Calculations on Ti3SnO8 [P2] (+1.5% uniaxial strain along [100]) with DFT-PBEsol yield a hole effective mass m_h* harmonically averaged over directions of 2.171 m_e, an E_strain of 1.264 meV atom⁻¹ and a uniaxial tensile stress (negative in compression) of 2.733 GPa.

Calculations on Rb2CaSe2O8 [R-3m] (-1.5% biaxial strain in the (0001) plane) with DFT-PBEsol (remark: doubtful) yield a hole effective mass m_h* harmonically averaged over directions of 3.224 m_e.

Calculations on Cs2SiH6 [Fm-3m] (+2% uniaxial strain along [001], other dimensions held) with GAM (remark: doubtful) yield a hole effective mass m_h* harmonically averaged over directions of 1.942 m_e.

With DFT-r2SCAN, we obtain for MgHg3S4 [R3m] a hole effective mass m_h* harmonically averaged over directions of 0.152 m_e.